Calculated properties

compound, symmetry, functional, volume [Å³/atom]
Th2HfNbSb2, Immm, DFT-r2SCAN, 26
BeTi11O20, P-1, r2SCAN+U, 11
Ir3Pt2P2, Cmcm, r2SCAN+rVV10, 15
CeYPaO6, Cmmm, DFT-r2SCAN, 13
Li3Nb2O6, R32, DFT-r2SCAN, 10
GeTaN3, P6_1, DFT-r2SCAN, 15
Ru7Si8, P1, DFT-r2SCAN, 13
Cu2SiTe3, Imm2, r2SCAN+rVV10, 26
NaLi5Ba3Fe3Al3As8P, Pmmn, DFT-r2SCAN, 21
ZnRu2O5, P6_3/mmc, DFT-r2SCAN, 12
La2FeMoO6, P2_1/c, DFT-HSE06, 13
Ga2GeO5, C2/c, DFT-r2SCAN, 10